Relaxed structures from a DFT study of the reaction O-SiHCl2* + O → O-SiCl2* + OH (hydrogen abstraction by a radical; following O-H* + SiHCl3 → O-SiHCl2* + HCl; the grafted Si is bonded to one O of the surface) on α-cristobalite SiO2(101) with 4.9 single silanols per nm²

They can include metastable forms, forms that only their symmetry keeps from distorting, and reference structures, such as a clean host or a free molecule. Many lattices were held, and may come from another functional. Learned potentials proposed many of the starting structures, and made any amorphous part.

A slab (2 Cl, 16 H, 64 O and 33 Si atoms), relaxed in r2SCAN+rVV10 with the first 40 atoms held:
115
Lattice="12.8567 0 0 -2.0524 12.6918 0 0 0 22.5" pbc="T T F"
H 7.08 2.814 6
H 3.353 5.987 6
H -0.375 9.16 6
H 8.755 12.333 6
H 1.73 0.184 6.474
H 10.859 3.357 6.474
H 7.132 6.53 6.474
H 3.405 9.703 6.474
O 5.86 1.102 7.332
O 2.133 4.275 7.332
O 11.262 7.448 7.332
O 7.535 10.621 7.332
Si 6.589 2.542 7.355
Si 2.862 5.715 7.355
Si -0.866 8.888 7.355
Si 8.264 12.061 7.355
Si 2.254 0.294 7.843
O 9.266 0.518 7.774
Si 11.383 3.467 7.843
O 5.539 3.691 7.774
Si 7.656 6.64 7.843
O 1.812 6.864 7.774
Si 3.929 9.813 7.843
O 10.942 10.037 7.774
O 0 2.816 7.898
O 9.129 5.989 7.898
O 5.402 9.162 7.898
O 1.675 12.335 7.898
Si 5.232 0.017 8.345
O 2.383 1.84 8.29
Si 1.505 3.19 8.345
O 11.512 5.013 8.29
Si 10.634 6.363 8.345
O 7.785 8.186 8.29
Si 6.907 9.536 8.345
O 4.058 11.358 8.29
O 7.806 2.577 8.414
O 4.078 5.75 8.414
O 0.351 8.923 8.414
O 9.48 12.096 8.414
Si 9.109 1.722 8.849
O 10.409 2.678 8.865
Si 5.378 4.891 8.853
O 6.679 5.849 8.865
Si 1.651 8.066 8.856
O 2.954 9.021 8.867
Si 10.776 11.237 8.85
O -0.773 12.189 8.868
O 5.249 0.637 9.838
O 1.535 3.839 9.82
O 10.672 7.019 9.816
O 6.91 10.171 9.83
O 5.196 4.295 10.344
O 10.538 10.661 10.339
O 8.943 1.151 10.351
O 1.457 7.499 10.358
O 0.127 2.143 11.237
O 9.194 5.36 11.203
Si 4.594 0.41 11.293
Si 0.876 3.58 11.264
Si 9.991 6.769 11.251
O 5.461 8.543 11.298
Si 6.268 9.945 11.292
O 1.741 11.694 11.292
O 3.591 1.63 11.629
O -0.166 4.768 11.598
O 8.975 7.975 11.588
O 5.275 11.174 11.639
Si 9.443 1.395 11.873
Si 5.685 4.526 11.872
Si 1.934 7.685 11.897
Si 11.06 10.842 11.86
O -0.33 10.19 12.007
O 10.902 0.765 12.139
O 7.159 3.915 12.123
O 3.406 7.07 12.123
O 9.566 2.963 12.233
O 5.801 6.097 12.211
O 2.038 9.245 12.313
O -1.646 12.403 12.252
O 5.766 0.433 12.413
Si 12.46 1.106 12.376
O 2.04 3.627 12.386
Si 8.7 4.321 12.352
O 11.147 6.769 12.383
Si 4.948 7.457 12.396
O 7.448 9.966 12.396
Si 1.186 10.616 12.368
Si -0.395 5.897 12.741
O 8.374 0.649 12.83
Si 3.36 2.769 12.76
O 4.641 3.753 12.839
O 0.882 6.885 12.835
Si 8.753 9.082 12.752
O 10.033 10.069 12.845
Si 5.073 12.324 12.753
O -0.151 1.782 13.839
O 8.927 5.019 13.81
O 1.326 11.336 13.819
O 5.127 8.046 13.894
H 9.835 4.976 14.147
H 0.762 1.745 14.165
O 2.984 2.092 14.191
O -0.763 5.181 14.158
H 6.032 8.177 14.206
O 8.412 8.344 14.162
O 4.923 11.624 14.208
H -0.364 4.321 14.339
H 8.715 7.434 14.27
H 3.544 1.377 14.519
H 1.552 10.79 14.58
Si 4.472 11.714 15.741
Cl 5.496 0.76 16.073
Cl 3.252 10.139 16.196
H 5.622 11.673 16.646

A slab (2 Cl, 15 H, 64 O and 33 Si atoms, net moment 1 μB), relaxed in r2SCAN+rVV10 with the first 40 atoms held:
114
Lattice="12.8567 0 0 -2.0524 12.6918 0 0 0 22.5" pbc="T T F"
H 7.08 2.814 6
H 3.353 5.987 6
H -0.375 9.16 6
H 8.755 12.333 6
H 1.73 0.184 6.474
H 10.859 3.357 6.474
H 7.132 6.53 6.474
H 3.405 9.703 6.474
O 5.86 1.102 7.332
O 2.133 4.275 7.332
O 11.262 7.448 7.332
O 7.535 10.621 7.332
Si 6.589 2.542 7.355
Si 2.862 5.715 7.355
Si -0.866 8.888 7.355
Si 8.264 12.061 7.355
Si 2.254 0.294 7.843
O 9.266 0.518 7.774
Si 11.383 3.467 7.843
O 5.539 3.691 7.774
Si 7.656 6.64 7.843
O 1.812 6.864 7.774
Si 3.929 9.813 7.843
O 10.942 10.037 7.774
O 0 2.816 7.898
O 9.129 5.989 7.898
O 5.402 9.162 7.898
O 1.675 12.335 7.898
Si 5.232 0.017 8.345
O 2.383 1.84 8.29
Si 1.505 3.19 8.345
O 11.512 5.013 8.29
Si 10.634 6.363 8.345
O 7.785 8.186 8.29
Si 6.907 9.536 8.345
O 4.058 11.358 8.29
O 7.806 2.577 8.414
O 4.078 5.75 8.414
O 0.351 8.923 8.414
O 9.48 12.096 8.414
Si 10.775 11.239 8.846
Si 9.105 1.717 8.86
O 10.408 2.672 8.866
Si 5.378 4.899 8.866
O 6.687 5.842 8.864
Si 1.645 8.067 8.853
O 2.956 9.014 8.868
O -0.773 12.189 8.865
O 5.273 0.616 9.846
O 1.534 3.824 9.827
O 10.655 6.992 9.826
O 7.018 10.149 9.826
O 10.524 10.668 10.33
O 8.902 1.149 10.362
O 5.174 4.422 10.403
O 1.396 7.52 10.353
O 5.504 8.446 11.148
O 0.074 2.137 11.217
O 9.247 5.277 11.245
Si 6.312 9.853 11.233
O 1.691 11.671 11.235
Si 4.609 0.349 11.291
Si 0.864 3.552 11.266
Si 9.994 6.719 11.267
O 5.271 11.063 11.483
O 3.655 1.602 11.639
O -0.153 4.755 11.614
O 8.953 7.906 11.602
Si 9.36 1.313 11.91
Si 1.879 7.701 11.886
Si 11.02 10.853 11.856
Si 5.621 4.607 11.956
O 3.364 7.094 12.037
O -0.373 10.194 12.011
O 10.853 0.75 12.135
O 7.099 4.01 12.17
O 9.405 2.866 12.346
Si 4.876 7.542 12.34
O 1.998 9.257 12.329
O -1.681 12.413 12.255
O 5.758 0.25 12.433
Si 12.406 1.108 12.366
O 2.023 3.548 12.392
Si 8.662 4.299 12.409
O 11.161 6.757 12.384
O 7.395 9.822 12.432
Si 1.139 10.63 12.351
O 5.697 6.157 12.451
Si 5.055 12.096 12.706
O 8.343 0.439 12.83
Si 3.359 2.718 12.774
Si -0.395 5.878 12.758
O 0.88 6.874 12.85
Si 8.768 9.014 12.78
O 9.974 10.089 12.812
O 4.587 3.766 12.873
O 4.973 8.457 13.685
O -0.217 1.807 13.821
O 1.282 11.401 13.78
O 8.888 5.022 13.851
O 4.877 11.173 14.037
H 0.682 1.746 14.174
O 3.021 1.981 14.185
H 9.797 5.045 14.184
O -0.757 5.157 14.171
O 8.699 8.3 14.223
H 3.345 1.077 14.293
H -0.413 4.269 14.322
H 8.48 7.362 14.258
H 1.62 10.882 14.522
H -0.436 8.868 14.574
Si 4.859 9.702 14.705
Cl 3.079 9.494 15.704
Cl 6.329 9.596 16.072

A slab (2 Cl, 15 H, 64 O and 33 Si atoms, net moment 1 μB), relaxed in r2SCAN+rVV10 with the first 40 atoms held:
114
Lattice="12.8567 0 0 -2.0524 12.6918 0 0 0 22.5" pbc="T T F"
H 7.08 2.814 6
H 3.353 5.987 6
H -0.375 9.16 6
H 8.755 12.333 6
H 1.73 0.184 6.474
H 10.859 3.357 6.474
H 7.132 6.53 6.474
H 3.405 9.703 6.474
O 5.86 1.102 7.332
O 2.133 4.275 7.332
O 11.262 7.448 7.332
O 7.535 10.621 7.332
Si 6.589 2.542 7.355
Si 2.862 5.715 7.355
Si -0.866 8.888 7.355
Si 8.264 12.061 7.355
Si 2.254 0.294 7.843
O 9.266 0.518 7.774
Si 11.383 3.467 7.843
O 5.539 3.691 7.774
Si 7.656 6.64 7.843
O 1.812 6.864 7.774
Si 3.929 9.813 7.843
O 10.942 10.037 7.774
O 0 2.816 7.898
O 9.129 5.989 7.898
O 5.402 9.162 7.898
O 1.675 12.335 7.898
Si 5.232 0.017 8.345
O 2.383 1.84 8.29
Si 1.505 3.19 8.345
O 11.512 5.013 8.29
Si 10.634 6.363 8.345
O 7.785 8.186 8.29
Si 6.907 9.536 8.345
O 4.058 11.358 8.29
O 7.806 2.577 8.414
O 4.078 5.75 8.414
O 0.351 8.923 8.414
O 9.48 12.096 8.414
Si 9.109 1.722 8.85
O 10.409 2.678 8.865
Si 5.378 4.891 8.853
O 6.679 5.849 8.865
Si 1.65 8.065 8.856
O 2.953 9.021 8.867
Si 10.777 11.237 8.851
O -0.773 12.189 8.867
O 5.246 0.638 9.837
O 1.536 3.84 9.819
O 10.671 7.019 9.816
O 6.912 10.17 9.83
O 5.197 4.296 10.344
O 10.542 10.662 10.341
O 8.943 1.152 10.353
O 1.455 7.498 10.357
O 0.126 2.146 11.236
O 9.194 5.361 11.205
Si 4.592 0.414 11.293
Si 0.875 3.582 11.262
Si 9.991 6.771 11.252
O 5.46 8.546 11.298
Si 6.268 9.947 11.291
O 1.742 11.697 11.299
O 3.59 1.634 11.63
O -0.167 4.77 11.596
O 8.976 7.978 11.588
O 5.276 11.179 11.632
Si 9.444 1.396 11.875
Si 5.685 4.529 11.873
Si 1.933 7.683 11.896
Si 11.062 10.845 11.863
O -0.328 10.194 12.016
O 10.904 0.768 12.14
O 7.159 3.917 12.125
O 3.405 7.067 12.119
O 9.564 2.964 12.235
O 5.803 6.1 12.21
O 2.04 9.243 12.31
O -1.645 12.406 12.254
O 5.769 0.442 12.409
Si 12.461 1.109 12.377
O 2.038 3.631 12.385
Si 8.7 4.323 12.353
O 11.147 6.771 12.384
Si 4.946 7.458 12.395
O 7.446 9.968 12.397
Si 1.19 10.615 12.374
Si -0.396 5.897 12.74
Si 5.073 12.327 12.745
O 8.376 0.647 12.833
Si 3.358 2.775 12.761
O 4.641 3.757 12.84
O 0.882 6.884 12.836
Si 8.753 9.085 12.752
O 10.032 10.073 12.844
O -0.15 1.787 13.838
O 8.927 5.02 13.811
O 1.34 11.328 13.827
O 5.117 8.047 13.893
H 9.835 4.978 14.149
H 0.762 1.748 14.166
O 2.98 2.1 14.192
O -0.762 5.178 14.156
H 6.019 8.184 14.211
O 8.414 8.347 14.162
O 4.901 11.616 14.197
H -0.366 4.316 14.333
H 8.712 7.436 14.269
H 3.552 1.402 14.536
H 1.571 10.778 14.585
Si 4.465 11.725 15.739
Cl 5.479 0.786 16.056
Cl 3.244 10.135 16.214
